Al5As6Ga [Cm] (ε_[100] = -2%, uniaxial) was studied in PBE, where its lattice parameter along the a axis equals 14.75 Å, its unit-cell parameter b equals 4.069 Å, its length of lattice vector c equals 9.732 Å, its mass per unit volume equals 3.865 g/cm3, its mean distance to the closest neighbouring atom equals 2.471 Å and its min. Ga–1NN distance equals 2.487 Å.

LiCuS [P63/mmc] (+1% biaxial strain in the (0001) plane) was studied in LDA (VWN), where its electron band mass equals 0.14 m_e.

In2AlGaO6 [Cm] (-1.5% biaxial strain in the (100) plane) was studied in HSE06@PBE, where its computed direct gap E_g,dir equals 3.961 eV.

Within r2SCAN+rVV10, defect chalcopyrite Al2CdTe4 ((001)-plane biaxial strain: -1.5%) is found to have an electron band mass of 0.30 m_e.

cubic cesium lead bromide [Pm-3m] (ε_[111] = -2.4%, uniaxial) was studied in PBE0, where its computed direct gap E_g,dir equals 2.900 eV.

Within HSE06, F8MgMn3 [Immm] is found to have a computed VBM–CBM gap of 4.9 eV.

Within r²SCAN, Ca3In [Fm-3m] (+0.75% biaxial strain in the (111) plane) is found to have a computed VBM–CBM gap of 0.0 eV.

ordered NiGe0.5Si0.5 [Pmn21] (ε_[100] = -2.4%, uniaxial) was studied in PBE, where its electronic DOS in a window of about ±0.2 eV centered on the Fermi energy equals 0.329 states/eV per atom, its E_strain equals 1.694 meV per atom and its σ (uniaxial, tension positive) equals -1.158 GPa.